First-principles data

Q: What does r2SCAN+rVV10 give for the band of the skeletal bend at La bonded to five F and three O (mixed with the antisymmetric La-O stretch of O bonded to three La; the higher in wavenumber of 2 such; one mode per cell) on fluorinated hexagonal La2O3(0001), with 15.0 F per nm² (1.2 nm² surface cell) (remark: one of several forms of this termination)?
A: The share of the named motion in the band is 32 %.

Task: estimate the PBE0-D3(BJ) result for the gas-phase reaction ZrBr4 + NH3 → ZrBr3(NH2) + HBr.
Answer: magnitude of the transition state's imaginary frequency 114 cm-1, N-H distance in the transition state (breaking bond) 1.641 Å, Zr-Br distance in the transition state (breaking bond) 3.488 Å, Br-H distance in the transition state (forming bond) 1.515 Å and Zr-N distance in the transition state (forming bond) 2.057 Å

Task: estimate the HSE06 result for polar orthorhombic (Pca21) ZrO2 with Ce on 12.5% of the cation sites, with the dopants clustered on neighbouring sites (stress-free, Zr28Ce4O64 cell) (remark: not checked against measurements).
Answer: lattice constant a 5.303 Å, lattice constant b 5.107 Å and lattice constant c 5.137 Å

Task: estimate the ωB97M-V without VV10//ωB97X-D3(BJ) result for gaseous ZnMe(SiH3) (name: methyl(silyl)zinc).
Answer: dipole moment 0.89 D

Task: estimate the rev-vdW-DF2 result for SiFI3 adsorbed on Si-terminated tetragonal MoSi2(112) (remark: this method missed its lab check; an adsorbate has partly split).
Answer: adsorption energy (negative if bound) -1.85 eV and formation energy (against HF(g), SiH4(g), HI(g) and H2(g)) -5.02 eV

Task: estimate the ωB97X-D3(BJ) result for gaseous S2Cl2⁺ (doublet, cation of: disulfur dichloride).
Answer: zero-point energy 0.140 eV

Q: What does optB88-vdW//r2SCAN+rVV10 give for the reaction Hf(NMe2)4 → HfC8H24N4(H)* (in which the surface's O-H bond parts, with what it took from the surface in brackets; Hf(NMe2)4 = tetrakis(dimethylamido)hafnium) at a full inhibitor layer of pyrrole (bound by pyrrole + OH* → C4H4N* + H2O; 3.3 per nm²) on amorphous HfO2 with 6.7 OH/nm² (surface cell area 1.19 nm²) (remark: not checked against measurements; from a constrained structure, not a true saddle; one patch of a glass that a learned potential made; the top may be a constrained point on the way into the layer)?
A: The transition-state energy (relative to the separated reactants) is -0.91 eV and the shift of the transition-state energy by the inhibitor (inhibited less uninhibited surface, each at its best site) is 1.37 eV.

Task: estimate the B2GP-PLYP-D3(BJ)//ωB97X-D3(BJ) result for the gas-phase dissociative electron attachment e⁻ + In(CH2tBu)Cl2 → InCl2 + CH2tBu⁻ (remark: not checked against measurements).
Answer: thermochemical threshold energy at 0 K 2.63 eV